{"formula": "gas-phase dissociative ionization e⁻ + Si(SiMe3)Cl2 → SiCl2⁺ + SiMe3 + 2 e⁻", "xc": "CCSD(T)//ωB97X-D3(BJ)", "remark": "not checked against measurements", "thermodynamic threshold energy at 0 K [eV]": 11.39}
{"formula": "F⁺ fragment ion production via e⁻ + C₂F₃Br → CF₂CBr + F⁺ + 2e⁻ in the gas phase", "case": "parent molecule: bromotrifluoroethylene", "xc": "r²SCAN-D4//ωB97X-D3(BJ)", "thermodynamic threshold energy at 0 K [eV]": 22.40}
{"formula": "gas-phase dissociative ionization e⁻ + SnMe3(acac) → SnMe3⁺ + acac + 2 e⁻", "case": "acac: acetylacetonato", "xc": "r²SCAN-D4//ωB97X-D3(BJ)", "remark": "not checked against measurements", "thermodynamic threshold energy at 0 K [eV]": 9.56}
{"formula": "gas-phase dissociative attachment (e + Al(SiH₃)Cl → SiH₃ + AlCl⁻)", "xc": "PBE0-D3(BJ)//ωB97X-D3(BJ)", "remark": "not checked against measurements", "thermodynamic threshold energy at 0 K [eV]": 0.89}
{"formula": "gas-phase dissociative electron attachment e⁻ + Zr(OiPr)4 → Zr(OiPr)3⁻ + OiPr", "xc": "ωB97M-V//ωB97X-D3(BJ)", "remark": "not checked against measurements", "thermodynamic threshold energy at 0 K [eV]": 4.67}
{"formula": "dipolar dissociation (DD) channel e⁻ + TiF₃(NH₂) → F⁻ + [TiF₂(NH₂)]⁺ + e⁻ (gas phase)", "xc": "B2GP-PLYP-D3(BJ)//ωB97X-D3(BJ)", "remark": "not checked against measurements", "thermodynamic threshold energy at 0 K [eV]": 10.48}
{"formula": "gas-phase dissociative ionization e⁻ + 2-C4F8 → CF3CFCCF3 + F⁺ + 2 e⁻", "case": "parent molecule: (E)-octafluoro-2-butene", "xc": "PBE0-D3(BJ)//ωB97X-D3(BJ)", "thermodynamic threshold energy at 0 K [eV]": 22.39}
{"formula": "the gas-phase dissociative ionization e⁻ + Al(iPr)3 → Al(iPr)2 + iPr⁺ + 2 e⁻", "xc": "B2GP-PLYP-D3(BJ)//ωB97X-D3(BJ)", "remark": "not checked against measurements", "thermodynamic threshold energy at 0 K [eV]": 10.30}
{"formula": "gas-phase dissociative ionization e⁻ + Cu(dmap)2 → Cu(dmap) + dmap⁺ (rearranged) + 2 e⁻", "case": "dmap: 1-dimethylamino-2-propoxo", "xc": "r²SCAN-D4//ωB97X-D3(BJ)", "remark": "not checked against measurements", "thermodynamic threshold energy at 0 K [eV]": 8.95}
{"formula": "gas-phase ion-pair formation e⁻ + BH(OMe)2 → B(OMe)2⁺ + H⁻ + e⁻", "xc": "ωB97M-V//ωB97X-D3(BJ)", "remark": "not checked against measurements", "thermodynamic threshold energy at 0 K [eV]": 9.73}
{"formula": "gas-phase dissociative electron attachment e⁻ + GaMe3 → GaMe2 + CH3⁻", "xc": "PBE0-D3(BJ)//ωB97X-D3(BJ)", "remark": "not checked against measurements", "thermodynamic threshold energy at 0 K [eV]": 3.20}
{"formula": "gas-phase dissociative ionization e⁻ + GeH2(thf) → GeH(thf) + H⁺ + 2 e⁻", "case": "thf: tetrahydrofuran", "xc": "CCSD(T)//ωB97X-D3(BJ)", "remark": "not checked against measurements", "thermodynamic threshold energy at 0 K [eV]": 16.63}
{"formula": "gas-phase dissociative electron attachment e⁻ + Rh(allyl)(CO)2 → Rh(CO)2 + allyl⁻", "xc": "PBE0-D3(BJ)//ωB97X-D3(BJ)", "remark": "not checked against measurements", "thermodynamic threshold energy at 0 K [eV]": 2.77}
{"formula": "dissociative attachment process e + SnClI₂ → I⁻ + SnClI in the gas phase", "xc": "ωB97M-V//ωB97X-D3(BJ)", "remark": "not checked against measurements", "thermodynamic threshold energy at 0 K [eV]": -2.08}
{"formula": "gas-phase dissociative ionization e⁻ + MoCl3(OMe) → MoCl2(OMe) + Cl⁺ + 2 e⁻", "xc": "ωB97M-V//ωB97X-D3(BJ)", "remark": "not checked against measurements", "thermodynamic threshold energy at 0 K [eV]": 16.31}
{"formula": "dissociative attachment process e + WCl₃Br₂ → Cl⁻ + WCl₂Br₂ in the gas phase", "xc": "ωB97M-V//ωB97X-D3(BJ)", "remark": "not checked against measurements", "thermodynamic threshold energy at 0 K [eV]": -0.99}
{"formula": "gas-phase dissociative electron attachment e⁻ + WF5(OSiMe3) → WF4(OSiMe3)⁻ + F", "xc": "B2GP-PLYP-D3(BJ)//ωB97X-D3(BJ)", "remark": "not checked against measurements; a ground state's spin is unsure", "thermodynamic threshold energy at 0 K [eV]": 3.39}
{"formula": "the gas-phase ion-pair formation e⁻ + SiOFBr → SiOBr⁺ + F⁻ + e⁻", "xc": "r²SCAN-D4//ωB97X-D3(BJ)", "remark": "not checked against measurements", "thermodynamic threshold energy at 0 K [eV]": 11.81}
{"formula": "dipolar dissociation (DD) channel e⁻ + SnH₂Cl₂ → H⁻ + [SnHCl₂]⁺ + e⁻ (gas phase)", "xc": "B2GP-PLYP-D3(BJ)//ωB97X-D3(BJ)", "remark": "not checked against measurements", "thermodynamic threshold energy at 0 K [eV]": 10.65}
{"formula": "I⁺ fragment ion production via e⁻ + HOI → OH + I⁺ + 2e⁻ in the gas phase", "xc": "B2GP-PLYP-D3(BJ)//ωB97X-D3(BJ)", "remark": "not checked against measurements", "thermodynamic threshold energy at 0 K [eV]": 12.18}
{"formula": "dipolar dissociation (DD) channel e⁻ + RuOF₃ → O⁻ + [RuF₃]⁺ + e⁻ (gas phase)", "xc": "CCSD(T)//ωB97X-D3(BJ)", "remark": "not checked against measurements; some of this molecule's thresholds have a large triples correction; a ground state's spin is unsure", "thermodynamic threshold energy at 0 K [eV]": 13.34}
{"formula": "Cl⁺ fragment ion production via e⁻ + Mo(O)HCl → Mo(O)H + Cl⁺ + 2e⁻ in the gas phase", "xc": "ωB97M-V//ωB97X-D3(BJ)", "remark": "not checked against measurements", "thermodynamic threshold energy at 0 K [eV]": 17.66}
{"formula": "electron-impact ion-pair formation from gas-phase (CF₃)₂C=CH₂ giving CF₃C(CF₂)CH₂⁺ and F⁻", "case": "parent molecule: hexafluoroisobutene", "xc": "PBE0-D3(BJ)//ωB97X-D3(BJ)", "remark": "not checked against measurements", "thermodynamic threshold energy at 0 K [eV]": 9.61}
{"formula": "the gas-phase dissociative electron attachment e⁻ + Ru(allyl)Br → RuBr + allyl⁻", "xc": "ωB97M-V//ωB97X-D3(BJ)", "remark": "not checked against measurements; unsure, as CCSD(T) disagrees", "thermodynamic threshold energy at 0 K [eV]": 2.39}